When intermetallic CaCdSn (P6_3mc) is calculated with MACE-MPA-0 (machine-learned potential), the volume is 26.7 Å³/atom.